Computed values

[r2SCAN+rVV10] monoclinic NH₄V₃O₈ in P2₁/m, #11: electrons per atom (filled shells, N 2p) = 4.2, band centre from the valence band top (filled shells, N 2p) = -6.72 eV, electrons per atom (filled shells, H 1s) = 0.4, band centre from the valence band top (filled shells, H 1s) = -6.74 eV, electrons per atom (filled shells, V 3d) = 2.9, band centre from the valence band top (filled shells, V 3d) = -3.15 eV
[DFT (r2SCAN)] LuFeH5 in Cmcm: electrons per atom (filled shells, Lu 5d) = 2.0, band centre from the valence band top (filled shells, Lu 5d) = -3.97 eV, electrons per atom (filled shells, Lu 4f) = 14, band centre from the valence band top (filled shells, Lu 4f) = -4.31 eV, electrons per atom (filled shells, Fe 3d) = 7.1, band centre from the valence band top (filled shells, Fe 3d) = -1.22 eV
[DFT (r2SCAN)] hexagonal K₃Mo₂O₆F₃ in P6₃/mmc, #194: electrons per atom (filled shells, K 3p) = 6.0, band centre from the valence band top (filled shells, K 3p) = -10.83 eV, electrons per atom (filled shells, Mo 4d) = 3.4, band centre from the valence band top (filled shells, Mo 4d) = -3.44 eV, electrons per atom (filled shells, O 2p) = 4.7, band centre from the valence band top (filled shells, O 2p) = -1.51 eV
[DFT (r2SCAN)] cubic Cu₄AgAu in F4̄3m, #216: electrons per atom (filled shells, Cu 3d) = 9.8, band centre from the Fermi level (filled shells, Cu 3d) = -2.81 eV, electrons per atom (filled shells, Ag 4d) = 9.9, band centre from the Fermi level (filled shells, Ag 4d) = -4.79 eV, electrons per atom (filled shells, Au 5d) = 9.8, band centre from the Fermi level (filled shells, Au 5d) = -4.57 eV
[DFT (r2SCAN)] orthorhombic LaY₂Ni₃In₃ in Amm2, #38: electrons per atom (filled shells, Ni 3d) = 8.9, band centre from the Fermi level (filled shells, Ni 3d) = -1.64 eV, electrons per atom (filled shells, In 5s) = 1.2, band centre from the Fermi level (filled shells, In 5s) = -5.83 eV, electrons per atom (filled shells, In 5p) = 2.3, band centre from the Fermi level (filled shells, In 5p) = -2.44 eV
[DFT (r2SCAN)] Sb2O(SO4)(TeO3) in P-1: electrons per atom (filled shells, Sb 5s) = 1.6, band centre from the valence band top (filled shells, Sb 5s) = -5.81 eV, electrons per atom (filled shells, Sb 5p) = 1.5, band centre from the valence band top (filled shells, Sb 5p) = -3.66 eV, electrons per atom (filled shells, Te 5s) = 1.4, band centre from the valence band top (filled shells, Te 5s) = -8.31 eV
[DFT (r2SCAN)] hexagonal Sc₃CoGa₅ in P6̄2m, #189: electrons per atom (filled shells, Ga 4p) = 2.4, band centre from the Fermi level (filled shells, Ga 4p) = -3.00 eV
[DFT (r2SCAN)] Ti2Fe2Rh2InGa in P-4m2: electrons per atom (filled shells, In 5s) = 1.2, band centre from the Fermi level (filled shells, In 5s) = -6.81 eV, electrons per atom (filled shells, In 5p) = 2.7, band centre from the Fermi level (filled shells, In 5p) = -3.22 eV, electrons per atom (filled shells, Ga 4s) = 1.2, band centre from the Fermi level (filled shells, Ga 4s) = -7.48 eV